Computed values

Pt(MeCp)Me3 adsorbed on bare θ-TaN(0001), ending in Ta, coverage 1.12 per nm², intact | r2SCAN+rVV10 (remark: partly dissociated, with a bond stretched by over 18%; the surface is metastable, as it has a lower form; at best metastable, as a reacted form is lower in r2SCAN+rVV10) | deformation energy of the surface: 0.54 eV | adsorbate preparation energy: 8.97 eV | interaction energy between the distorted adsorbate and distorted surface: -15.91 eV | nonlocal dispersion contribution to the adsorption energy: -1.31 eV
N$_{2}$O adsorbed on bare bixbyite-structured Y$_{2}$O$_{3}$(111), adsorbed without dissociation, 0.52/nm² | r2SCAN+rVV10 | deformation energy of the surface: 0.03 eV | adsorbate preparation energy: 0.02 eV | interaction energy between the distorted adsorbate and distorted surface: -0.59 eV | nonlocal dispersion contribution to the adsorption energy: -0.15 eV | ΔZPVE upon adsorption: 0.02 eV | highest adsorbate harmonic frequency: 2361 cm⁻¹
MgCp2 adsorbed on GaN(0001), with OH on three in four of the top Ga atoms and H2O on the rest, adsorbed without dissociation, 0.95/nm² | r2SCAN+rVV10 (remark: partly dissociated, with a bond stretched by over 18%; the gap nearly closes, so it's sensitive to the cell and method; the slab has an unscreened polarization field; the surface is metastable, as it has a lower form; a bond of the surface opens) | deformation energy of the surface: 1.49 eV | adsorbate preparation energy: 3.22 eV | interaction energy between the distorted adsorbate and distorted surface: -5.68 eV | nonlocal dispersion contribution to the adsorption energy: -0.58 eV
acetylacetone (enol) adsorbed on GaAs(100)-(2×2), ending in As dimers with one H each, adsorbed without dissociation, 0.78/nm² | r2SCAN+rVV10 | deformation energy of the surface: 0.03 eV | adsorbate preparation energy: 0.01 eV | interaction energy between the distorted adsorbate and distorted surface: -0.68 eV | nonlocal dispersion contribution to the adsorption energy: -0.41 eV